{"formula": "CdCN2", "sg": "#166", "case": "+0.5% (0001) biaxial strain", "xc": "evGW0@r²SCAN", "theoretical minimum direct energy gap [eV]": 4.060}
{"formula": "CuSb2", "sg": "Pnnm", "xc": "HSE", "DOS near E_F (about ±0.2 eV) [states/eV per atom]": 0.396}